Crystal  Symmetry  Case  Method  Remark  Result
gaseous SiHF2  -  name: difluorosilyl radical  r²SCAN-D4//ωB97X-D3(BJ)  this method's mean absolute error is over its lab check's limit  adiabatic electron affinity 1.52 eV
w-AlN  -  As_N defect, charge state +2, 2 unpaired electrons  DFT (r2SCAN)  rough, as its electronic state depends on the k-points  distance from As to Al (the 4th nearest Al) 2.47 Å; stretching force constant between As and Al (the 4th nearest Al) 4.8 eV/Å²
CH₃NHCH₂/Ru(0001) adsorption system  -  -  rev-vdW-DF2  this method missed its lab check  formation energy (against CH4(g), NH3(g) and H2(g)) 0.76 eV
CrB-type NbB  -  -  rev-vdW-DF2  -  highest phonon frequency, without LO-TO splitting 651 cm-1; zero-point energy 0.073 eV/atom; vibrational entropy at 298 K per mole of formula units 31.6 J/(mol K)
C  No. 227  under uniaxial tension along [111], all other stress components relaxed  DFT (PBEsol)  -  true tensile stress (at 1% tensile strain) 11.7 GPa; true tensile stress (at 2.5% tensile strain) 27.9 GPa; true tensile stress (at 5% tensile strain) 51.1 GPa; true tensile stress (at 7.5% tensile strain) 69.3 GPa; true tensile stress (at 10% tensile strain) 82.1 GPa; true tensile stress (at 12.5% tensile strain) 88.2 GPa
zinc blende ZnS  No. 216  hydrogen hopping between interstitial positions, path: the lowest for long-range travel, charge +1  DFT (PBEsol)  not checked against measurements  migration barrier 0.47 eV; migration volume (positive if pressure raises the barrier) -5.6 Å³; slope of the migration barrier with tensile biaxial strain in the (001) plane (minimum over orientations) 2 meV/%; slope of the migration barrier with tensile biaxial strain in the (001) plane (maximum over orientations) 60 meV/%; slope of the migration barrier with tensile strain under uniaxial stress along [110] (minimum over orientations) 1 meV/%; slope of the migration barrier with tensile strain under uniaxial stress along [110] (maximum over orientations) 59 meV/%
pristine m-ZrO₂(1̄11)  -  ordered monolayer of the phosphonic acid C12H27O3P (R-PO(OH)2 → RPO3H* + H*, R = dodecyl, H* on a surface anion), 2-molecule cell, 4.51 molecules/nm²  optB88-vdW on rev-vdW-DF2 geometries  this kind of calculation missed its lab check; such changes were mostly too negative; a proton has passed between the heads, so the equation gives their average form  change in work function on coating (the step in the vacuum level, with no band bending) -1.05 eV
Ruddlesden-Popper Sr₃Ti₂O₇ with 4 Sr replaced by Ca per 2 formula units  -  lowest arrangement found, stress-free, space group Cmc21, the ideal Ruddlesden-Popper cell's axes a ≤ b, single domain at 0 K and fixed strain  DFT (LDA)  the same calculation in r2SCAN+rVV10 missed its lab check; the cell is polar, so this may be a frozen ferroelectric's response  permittivity between fields of ±1 MV/cm (along b) 75.9; polarization induced by 1 MV/cm (along b, in the stiffer sense) 5.40 μC/cm²; energy density stored at 1 MV/cm (along b, in the stiffer sense) 2.57 J/cm³; polarization induced by 1 MV/cm (along b, in the softer sense) 7.86 μC/cm²; energy density stored at 1 MV/cm (along b, in the softer sense) 4.22 J/cm³
SiGe (space group F-43m) doped with 7.3×10²⁰ cm⁻³ Ga occupying 3.12% of the Si sublattice  -  neutral dopants arranged periodically in an ordered alloy, fixed undoped r2SCAN cell, without spin-orbit interaction  HSE06 on r²SCAN geometries  not checked against measurements  Fermi level below the valence band edge (undoped host with as many holes in jellium) 0.295 eV
a 3-atom In cluster on bare TiN(100)  -  unreacted with the surface  r²SCAN+rVV10  this method missed its lab check  energy of the heaped or upright form less the flat-lying form 0.91 eV
zinc blende Ga₀.₇₅Sc₀.₂₅N doped with 50% Al on the cation sites  -  fully relaxed, single Al₂₄Sc₁₂Ga₁₂N₄₈ SQS  DFT (LDA)  not checked against measurements  energy relative to the wurtzite phase 71.9 meV per formula unit
*CH₃CH(CH₃)NC(CH₃)NC(CH₂)CH₃ → *CH₃CH(CH₂)NC(CH₃)NC(CH₂)CH₃ + *H over Cu(111)  -  -  RPBE//rev-vdW-DF2  not checked against measurements  reaction energy (each species adsorbed separately) 0.96 eV
amorphous Si3N4 with 4.3 NH2 and 4.3 NH per nm²  -  reaction N-H* + Hf(NMe2)4 → N-Hf(NMe2)3* + HNMe2 (Hf(NMe2)4 = tetrakis(dimethylamido)hafnium) at a full inhibitor layer of butanoic acid (bound by nPrCOOH + NH2* → C4H7O2* + NH3; 4.3 per nm²), less one molecule per cell,, 1.16 nm² cell, gas at 10 Pa  transition-state theory on rev-vdW-DF2//r²SCAN+rVV10  not checked against measurements; an unconfirmed saddle; its edge-sharing tetrahedra may be unusually reactive; one patch of a glass that a learned potential made; the separated products may be too high; the slab has a lower form; with estimated vibrations  log10 of the net rate per site in s⁻¹, ignoring competing reactions (150 °C) -25.6; log10 of the net rate per site in s⁻¹, ignoring competing reactions (250 °C) -21.9; log10 of the net rate per site in s⁻¹, ignoring competing reactions (350 °C) -19.4
InGaZnO₄ quenched into the amorphous state at 3 K ps⁻¹  -  In atom (bonded to 6 O at 2.05 to 2.56 Å), quenched structure 3, no defects  DFT (r2SCAN)  such values missed their lab check, which had only other elements; a learned potential made the glass  quadrupole coupling C_Q of ¹¹⁵In -382 MHz; field-gradient asymmetry η 0.73
amorphous SiO₂ with 4.1 OH/nm²  -  CF3COOH adsorbed, surface cell area 1.45 nm², p = 10 Pa  transition-state theory on HSE06-D3(BJ)//r²SCAN+rVV10  not checked against measurements; one patch of a glass that a learned potential made; the slab has a lower form  log10 of the equilibrium fractional coverage by the intact molecule, ignoring reactions (250 °C) -5.1
one Sn atom filling a single Ni vacancy 0.5 Å beneath the Ni/Si-terminated (111) facet of NiSi  -  b < a < c setting  RPBE on rescaled rev-vdW-DF2 geometries  the same calculation in rev-vdW-DF2 missed its lab check on pure metals; a host atom moved far off its site; reference state: metastable, as a structure with a displaced host atom lies over 1 eV lower  segregation energy (from the like site 4.0 Å deep, negative if this site is favored) -3.06 eV
amorphous In-Ga-Zn oxide (In:Ga:Zn = 4:1:1)  -  In atom (bonded to 6 O; to 5 O without the defect; 2.76 Å from the defect) at interstitial H (charge -1; as a hydroxyl; nearest metals Ga at 2.4 Å, In at 2.6 Å, In at 2.7 Å, In at 2.8 Å and In at 3.2 Å)  DFT (r2SCAN)  not checked against measurements; a learned potential made the glass; metals trap two of the electrons, and in HSE06 such forms are almost never as stable as charge +1; includes a lasting rearrangement of the glass; without the cell's charged background, about 0.2 eV higher per unit of positive charge; with the core hole its sign may differ  initial-state In 1s binding-energy shift (relative to its element's mean in the defect-free film) -0.50 eV; initial-state In 1s binding-energy shift (relative to the same atom without the defect) -0.33 eV
gas-phase reaction HfF2(OH)2 → HfF(OH)2 + F  -  -  a collision-limit estimate on PBE0-D3(BJ)  not checked against measurements  log10 of an upper bound on the high-pressure rate constant in s⁻¹ (200 °C) -54.6; log10 of an upper bound on the high-pressure rate constant in s⁻¹ (300 °C) -42.2; log10 of an upper bound on the high-pressure rate constant in s⁻¹ (400 °C) -33.5
*SiH₄ → *SiH₃ + *H over W(110)  -  -  RPBE//rev-vdW-DF2  it probably has a faster way to split  activation barrier from the adsorbed reactant 0.03 eV; energy of the transition state relative to the gas-phase reactant -2.07 eV
a-Al₂O₃ surface, F surface density 7.2 nm⁻²  -  reaction Al* + 3 F* + SiH4(g) → Al vacancy + AlHF2(g) + SiH3F(g) at a top Al atom (originally bonded to 2 O and 2 F), surface area of 1.11 nm² per cell  r²SCAN+rVV10  this method missed its lab check on which materials etch; one patch of a glass that a learned potential made; the surface is metastable, as it has a lower form  overall reaction energy per atom removed 3.79 eV
amorphous organosilicate dielectric (SiCOH) with a CH₂ bridge fraction of 0.25 (model composition Si₃₂C₁₆O₄₈H₃₂)  -  one N2 molecule, deepest energy well in a single cell, centered 2.76 Å from the closest atom of the undisturbed matrix, with a closest contact of 2.59 Å between N and H  rev-vdW-DF2 on r²SCAN+rVV10 geometries  not checked against measurements; the glass is a bond-switching model  solution energy (from the free gas, negative if bound) -0.29 eV
pristine Al(111)  -  adsorbed product of the step SiMe3* → SiMe2* + Me* (earlier: SiMe3(NMe2) dissociates at its bond to NMe2), adsorbed at an areal density of 0.91/nm²  r²SCAN on r²SCAN+rVV10 geometries  the product may have lower forms  work function with the adsorbate 3.69 eV
Mo₃Si(110) slab with one In atom substituted at the Mo site 4.1 Å below its Si-terminated surface  -  -  BEEF-vdW on rescaled rev-vdW-DF2 geometries  the same calculation in rev-vdW-DF2 missed its lab check on pure metals  substitution energy (In taken from gaseous InH3 minus 3/2 H2, Mo returned to solid Mo) 0.94 eV
AlCl(ads) on Pt(111)  -  in-plane cell area 1.29 nm²  rev-vdW-DF2  not checked against measurements; the surface itself rearranges; lies above a mixture of thinner and denser layers in rev-vdW-DF2  mean adsorption energy per adsorbate (negative if bound) (11.7 per nm²) -2.97 eV
reaction Ni(Me-amd)* + H* → Ni* + HMe-amd* on Ni(111)  -  HMe-amd: N,N'-dimethylacetamidine, Me-amd: N,N'-dimethylacetamidinate  optB88-vdW//rev-vdW-DF2  the same calculation in rev-vdW-DF2 missed its lab check  activation barrier from the separately adsorbed reactants 1.22 eV
gas-phase ligand exchange Cu(acac)2 + SiH2Cl2 → Cu(acac)Cl + SiH2ClOC(CH3)(CHC(CH3)(O))  -  acac: acetylacetonate  r²SCAN-D4//ωB97X-D3(BJ)  not checked against measurements  reaction enthalpy at 298 K 33.5 kJ/mol
Si2N2O  Cmc21  O on N's site next to a vacancy of N, charge -1, spin 1/2, about C1 symmetry, nucleus: O with 2 Si at 1.63 to 1.65 Å, part of the defect, 2.59 Å from the atom with the most spin  hybrid DFT (HSE06)  -  isotropic ¹⁷O hyperfine coupling a -28.2 MHz; axial ¹⁷O hyperfine coupling b (A∥ = a + 2b) -1.74 MHz; quadrupole coupling eQVzz/h of ¹⁷O -5.10 MHz; field-gradient asymmetry η 0.54; net spin on the atom (in its Voronoi cell) 0.025 electrons; net s spin on the atom (in its PAW sphere) 0.003 electrons
gaseous MoO2Cl(OEt)⁻  -  doublet, anion of: chloro(ethoxo)dioxomolybdenum  ωB97X-D3(BJ)  -  Hirshfeld spin population on the Cl atom 0.07; Hirshfeld spin population on the ethoxo ligand 0.08
amorphous phase of In-Ga-Zn-O with 1:1:4 cation stoichiometry  -  O vacancy (charge +1; the missing O was bonded to 1 In and 3 Zn; nearest metals Zn at 1.7 Å, Zn at 1.9 Å, In at 2.1 Å, Zn at 2.5 Å and Ga at 3.6 Å)  DFT (r2SCAN)  not checked against measurements; a learned potential made the glass; it may ionize in a larger cell; this form is never the stable one in HSE06  standard deviation of the whole ESR pattern from In, Ga and H hyperfine splittings 41.8 mT; standard deviation of the whole ESR pattern from In, Ga and H hyperfine splittings (without the nucleus that adds most) 5.7 mT; participation ratio of the spin (as a share of a cell of about 160 atoms) 0.090
indium phosphide InP  No. 216  (110) biaxial tension, equal in-plane strains, zero out-of-plane normal stress  DFT (r2SCAN)  -  lowest phonon frequency (over a small supercell's wavevectors without the translations, negative if imaginary, at 14% biaxial strain) 1.21 THz
*CH₃CH₂CHC → *CH₃CHCHC + *H over Mo(110)  -  -  harmonic transition-state theory on r²SCAN+rVV10//rev-vdW-DF2  the same calculation in rev-vdW-DF2 missed its lab check on barriers  log10 of the forward rate constant in s⁻¹ (200 °C) 11.0; log10 of the forward rate constant in s⁻¹ (300 °C) 11.3; log10 of the forward rate constant in s⁻¹ (400 °C) 11.6; log10 of the backward rate constant in s⁻¹ (300 °C, per site at unit coverages) 5.6
PhSH adsorbed on bare RuO2(110)  -  coverage 0.85 per nm², reacted: split into C6H5S (on Ru) and H (on O), 1 S-H bond opened  rev-vdW-DF2  the same calculation in r2SCAN+rVV10 missed its lab check; other products may be lower  reactive adsorption energy from the gas (negative if exothermic) -2.83 eV